Simulation summary

According to HSE06+D3(BJ), P2S3 (Pnma) has a lowest zone-center optical phonon frequency (negative if imaginary) of -139.2 cm^-1.
According to hybrid DFT (HSE06), RbLiZnF6 (rubidium lithium zinc fluoride) (P312) (-0.75% uniaxial strain along [0001]) has a lowest zone-center optical phonon frequency (negative if imaginary) of -441.9 cm^-1.
At the rVV10 level, ordered Zr0.75Ti0.25S2 (R-3m) shows a lowest zone-center optical phonon frequency (negative if imaginary) of 14.16 cm^-1.
According to DFT (PBEsol), Ba2Nb2O7 (barium niobium oxide) (C2/m) has a lowest zone-center optical phonon frequency (negative if imaginary) of 58.37 cm^-1, a ⟨ε∞⟩ of 3.350 and a directionally averaged long-wavelength refractive index of 1.830.
At the DFT (r2SCAN) level, zinc blende AlAs (+1.5% uniaxial strain along [110]) shows a lowest zone-center optical phonon frequency (negative if imaginary) of 352.2 cm^-1, a ⟨ε∞⟩ of 8.251 and a directionally averaged long-wavelength refractive index of 2.872. Experimentally, unstrained AlAs (F-43m) has an electronic permittivity of 8.5. Experimentally, unstrained AlAs (zincblende, F-43m) has a refractive index of 3.178 (at 573 nm).
According to PET-OMAD-S+D3(BJ) (machine-learned potential), beta-V2O5 (P21/m) (+2.4% biaxial strain in the (001) plane, other dimensions held) has a lowest zone-center optical phonon frequency (negative if imaginary) of 57.26 cm^-1.
At the DFT (r2SCAN) level, the Sc-Hf-Zr compound Sc9Hf2Zr (Immm) (-1.5% uniaxial strain along [010]) shows a lowest zone-center optical phonon frequency (negative if imaginary) of 72.48 cm^-1.
At the DFT (PBEsol) level, ZnGa2Se4 (zinc gallium selenide) (P-42m) shows a lowest zone-center optical phonon frequency (negative if imaginary) of 72.12 cm^-1.